Computed values

RPBE gives P at the Σ5 (001) twist grain boundary in fcc Ir (1.35 solute atoms per nm²) (remark: the same calculation in r2SCAN missed its lab check) an E$_{seg}$ at the most stable site (reference: most stable site in bulk Ir, negative = bound) of -1.45 eV.
r²SCAN + SOC + Boltzmann transport with a constant mean free path predicts that Y$_2$BiO$_2$ in I4/mmm, tetragonal (r2SCAN lattice parameters and atomic positions) (remark: the same calculation in r2SCAN missed its lab check; may not be converged; so anisotropic that a polycrystal's value can lie far from the mean; numerically unsure, as it hardly conducts in one direction) has an ordinary Hall coefficient R$_0$ at 295 K in a weak field parallel to a (negative for electron-like carriers) of 10.0 ×10⁻¹⁰ m³/C, an ordinary part of the weak-field Hall coefficient at 295 K for H//c (R$_H$ < 0 if electron-like) of -0.122 ×10⁻¹⁰ m³/C and an ordinary Hall effect (OHE) coefficient averaged over orientations at 295 K (weak field, negative for electrons) of 6.63 ×10⁻¹⁰ m³/C.
LAK on r²SCAN geometries gives As-doped Ge (Fd-3m, 8.1×10²⁰ cm⁻³, 1.85 at.% substitutional As) (periodic arrangement of neutral dopant atoms, undoped bulk r2SCAN cell dimensions, without spin-orbit coupling, E$_{CBM}$ evaluated at L) (remark: the same calculation in HSE06 missed its lab check) an absorption-edge blueshift of the pristine host in the rigid-band approximation (RBA) at equivalent electron doping of 0.397 eV, an electron effective mass from the plasma frequency (undoped host, rigid bands, same n) of 0.188 m_0 and a rigid-band unscreened plasma energy of the pristine host at equal electron density of 2.44 eV.
r²SCAN+rVV10 predicts that the etch step (*Si)GeH2F + HF(g) → *SiH + GeH2F2(g) (HF breaking the last Ge-Si back bond) on Si(111) with one H on each top Si atom (1.15 nm² slab cell) (remark: this method missed its lab check on barriers) has an activation barrier relative to the adsorbed state of 1.76 eV, a transition-state energy relative to the separated reactants of 1.34 eV and a reverse barrier from the adsorbed products of 1.68 eV.
optB88-vdW//r²SCAN+rVV10 predicts that Mo(C6H6)2 adsorbed on a full inhibitor layer of acetylacetone (enol) (bound by Hacac → C5H7O2* + ½ H2; 3.3 per nm²) on bare Mo(110) slab (in-plane cell area 1.54 nm²) (remark: not checked against measurements; a structure isn't fully relaxed) has an E$_{ads}$ of the molecule (negative = bound) of -0.67 eV.
CCSD(T)//ωB97X-D3(BJ) gives the electron-impact fragmentation of MoH(CO)₂ gas into the cation Mo(CO)₂⁺ and the atomic anion H⁻ (remark: not checked against measurements; a large triples correction) a thermochemical threshold E$_{th}$(0 K) of 8.91 eV.
a collision-limit estimate on PBE0-D3(BJ) predicts that the gas-phase reaction TaCl(OiPr)4 → TaCl(OiPr)3 + OiPr (remark: not checked against measurements) has a log10 k$_∞$ (s⁻¹), upper bound, 200 °C of -26.4, a log10 k$_∞$ (s⁻¹), upper bound, 300 °C of -18.2 and a log10 k$_∞$ (s⁻¹), upper bound, 400 °C of -12.5.
rev-vdW-DF2 gives Pd3P in Pnma (remark: not checked against measurements; counts from a falsely ferromagnetic state of an element) a harmonic Gibbs free energy of formation at 200 °C from solid Pd and black phosphorus of -0.482 eV atom⁻¹, a harmonic Gibbs free energy of formation at 300 °C from solid Pd and black phosphorus of -0.485 eV atom⁻¹ and a harmonic Gibbs free energy of formation at 400 °C from solid Pd and black phosphorus of -0.489 eV atom⁻¹.
PBEsol + transition-state theory with r²SCAN vibrations gives the Y adatom on Al-terminated D019 Al3Y(10-11) (ideal surface with the energetically preferred termination) (remark: the same calculation in r2SCAN missed its lab check on pure metals' adatoms; its lowest form is Y on Al's site plus Al adatom; a lower path may exist; this ideal face wouldn't be stable in equilibrium) a log10 D$_{defect}$ (cm²/s) at 300 °C, ⊥ [010] of -14.3, a lg(δD) for surface mass transport, δD in cm³/s, T = 100 °C, across [010], stoichiometric crystal of -44.6, a lg(δD) for surface mass transport, δD in cm³/s, T = 300 °C, across [010], stoichiometric crystal of -31.8 and a lg(δD) for surface mass transport, δD in cm³/s, T = 400 °C, across [010], stoichiometric crystal of -28.3.
a collision-limit estimate on CCSD(T)//PBE0-D3(BJ) predicts that the gas-phase reaction GeCl3 → GeCl2 + Cl (remark: not checked against measurements) has a log10 k$_∞$ (s⁻¹), upper bound, 200 °C of -2.8, a log10 k$_∞$ (s⁻¹), upper bound, 300 °C of 0.5 and a log10 k$_∞$ (s⁻¹), upper bound, 400 °C of 2.8.
PBEsol ΔSCF on r²SCAN+rVV10 geometries predicts that a surface Ni atom (bonded to H and 5 Si, and to Si of the adsorbate; 0.2 Å above the adsorbate-free surface's top heavy atom) beside intact adsorbed SiH3(NiPr2) on bare NiSi(010), in the setting Pnma, whose b is the shortest axis (coverage 0.89 per nm²) (remark: its lab check passed, but had no case like this; the thin slab distorts; the surface is metastable, as it has a lower form; its calibration, in a metal, may not carry over) has a Ni 2p3/2 core-level binding energy relative to E$_F$ (calibrated against one experimental peak) of 853.24 eV.
r²SCAN gives tin replacing aluminum (SnAl) in w-AlN (defect charge of +1) (remark: such values missed their lab check) an average change in nitrogen 1s binding energy from its perfect-crystal value for 3 atoms 2.0 Å from the defect center (initial-state approximation) of 1.21 eV, a defect-induced change in the 1s binding energy of one nitrogen atom 2.1 Å from the center of the defect (initial-state model, relative to the perfect crystal) of 1.26 eV and a defect-induced change in the 1s binding energy of one nitrogen atom 3.0 Å from the center of the defect (initial-state model, relative to the perfect crystal) of 0.70 eV.